DFT results

Task: estimate the r2SCAN meta-GGA result for the (110) face of vanadium tungsten germanide VWGe4 (space group P4/mmm, no. 123) (4.6 Å film).
Answer: surface energy 1.58 J/m²

Q: What does DFT (PBEsol) give for a (100)-oriented intermetallic NbNi2 surface (space group Cmcm, no. 63) (7.8 Å film)?
A: The work function is 5.15 eV.

Task: estimate the DFT (PBEsol) result for MgLaCuP2 (space group P3m1).
Answer: hole mass (harmonic mean over directions) 0.381 m_e, shear modulus (Hill average) 45.25 GPa, Young's modulus (Hill average) 115.1 GPa, elastic constant C11 153.4 GPa and elastic constant C12 47.34 GPa

Task: estimate the SevenNet-l3i5 (machine-learned potential) result for selenium-site phosphorus (P(Se)) (6-fold site) in potassium lead zirconium selenide K2PbZrSe4 (space group P2/m, no. 10) (1 in 16).
Answer: substitution energy 1.48 eV